Computed values

We ran r2SCAN on Ti migration by the interstitial mechanism in HfB2 (P6/mmm) and found that its m_Ti, lowest-energy state is 0 Bohr magnetons, its relaxation volume Ω_rel of the lowest-energy state is 29.8 Å3 and its shortest Ti-B distance in the lowest-energy state is 1.99 Å.